Simulation summary

Q: What does r2SCAN+D3(BJ) give for trigonal TiSnPtSe$_6$ (P3m1) (+2% uniaxial strain parallel to [1-100])?
A: The unit-cell edge length a is 3.757 Å, the unit cell dimension c is 17.43 Å, the mass per unit volume is 6.590 g/cm^3, the ⟨d$_{NN}$⟩ is 2.592 Å, the minimum first-shell distance around Ti is 2.585 Å and the longest Ti bond length in the first coordination shell is 2.617 Å.

Task: estimate the r²SCAN result for monoclinic Ca$_5$MnSe$_6$ (C2/m).
Answer: ΔH$_f$ -2.1 eV per atom

Task: estimate the GGA-PBEsol result for TlCrO2Cl2 (Pmm2) (spins ferromagnetic).
Answer: magnetic moment per atom 0.5 μB per atom

Task: estimate the r2SCAN-L result for Si2C3 (Imm2) (remark: doubtful: it includes the strain energy of another functional's geometry).
Answer: ΔH$_f$ 0.5 eV per atom

Task: estimate the GGA-PBEsol result for cubic ZrRuCo$_4$ (F-43m) (-2% equibiaxial strain in (001)).
Answer: density of states within about 0.2 eV of the Fermi energy 1.130 states/eV per atom, spin polarization near the Fermi level -53.08 %, maximum site-projected spin moment 1.415 μB and mean biaxial stress (tension positive) -7.024 GPa

Task: estimate the MACE-MPA-0+D3(BJ) (machine-learned potential) result for trigonal Sn$_2$TeS$_6$ (P-31m).
Answer: B$_0$ 37 GPa

Q: What does r²SCAN give for trigonal Hf$_2$Pd$_3$Si$_4$ (P-3m1)?
A: The optical reflectivity at a wavelength of 589 nm is 49.62 %, the refractive index at 589 nm is 3.756, the extinction coefficient at 589 nm is 2.684, the refractive index at 193 nm is 1.946 and the extinction coefficient at 193 nm is 1.979.

Task: estimate the GGA-PBEsol result for rhombohedral SnGeSeTe (R3m).
Answer: G$_{Hill}$ 29.68 GPa, VRH Young's modulus 72.89 GPa, single-crystal elastic constant C11 96.21 GPa, single-crystal elastic constant C12 22.20 GPa and single-crystal elastic constant C13 29.69 GPa